DFT results

LaAu4InAl2 (R-3m) by DFT-r2SCAN -> colour CIELAB (L*) 83, colour CIELAB (a*) -1, colour CIELAB (b*) -4, colour CIELAB (C*) 5
C$_{14}$H$_{18}$O$_{10}$S$_2$ (P$\bar{1}$, no. 2) by r2SCAN+rVV10 -> hole mass (at 17° from [01−1]) 3.7 m_e, hole mass (at 13° from [011]) 5.6 m_e, hole mass (at 10° from a) 13 m_e